First-principles data

When the loss of chlorine from SiClOC(CH3)(CHC(CH3)(O))* to form SiOC(CH3)(CHC(CH3)(O))* and Cl* on the RuSi(110) facet (CsCl-type, Ru/Si-terminated) is calculated with harmonic transition-state theory on RPBE//rev-vdW-DF2, the log10 of the forward rate constant in s⁻¹ at 200 °C is 7.7, the log10 of the forward rate constant in s⁻¹ at 300 °C is 8.9, the log10 of the forward rate constant in s⁻¹ at 400 °C is 9.8 and the log10 of the reverse rate constant in s⁻¹ at 300 °C, per site at unit coverages is 10.4.
When Mo(NH3)F6* → Mo(NH2)(HF)F5* on the Mo/N-terminated β-Mo2N(001) surface is calculated with r²SCAN+rVV10//rev-vdW-DF2 (remark: the same calculation in rev-vdW-DF2 missed its lab check; may include the slab's own magnetism; the program warned about an electronic state; only an estimate, as no saddle converged), the forward barrier E_a,fwd, referenced to the adsorbed reactant is 1.74 eV.